Simulation summary

r2SCAN+rVV10 run on free-standing (101) slab of polar orthorhombic (Pca21) ZrO2 with 12 cation layers, polar axis c, with 1 × (F⁻ added on the positive face and O replaced by F on the negative face) per 37 Å² cell (remark: not checked against measurements) finished: surface energy (mean of both faces, relative to the crystal and free HF and H2O at 0 K) = 1.21 J/m², energy relative to the bulk monoclinic (P21/c) phase and free HF and H2O at 0 K = 268.9 meV per cation, energy of the crystal that it was cut from relative to the bulk monoclinic (P21/c) phase = 34.8 meV per cation, vacuum level at the polarization's positive face minus that at its negative face = -0.54 eV
r2SCAN on r2SCAN+rVV10 geometries run on isolated slab with 5 metal-atom layers built from bulk P42/nmc HfO2 in the (101) orientation, indexed on a 3.6 × 3.6 × 5.2 Å cell, with 3 H2O taken up on each face per 45 Å² cell (remark: the same calculation in r2SCAN+rVV10 missed its lab check; it may have no barrier to the lower form; only metastable) finished: surface energy (mean of both faces, relative to the crystal and free H2O at 0 K) = -0.08 J/m², energy change from the bare film (per H2O taken up, negative if favorable) = -1.302 eV